| crystal | symmetry | case | theory | formation enthalpy [eV atom⁻¹] |
|---|---|---|---|---|
| Al6SnAu | P4/mmm | 1 + 1 superlattice | DFT-PBEsol | 0.00 |